Ba2AlF7 (P42/m); a fit to the RPA's screening (on r²SCAN's bands); reciprocal screening length: 1.40 Å⁻¹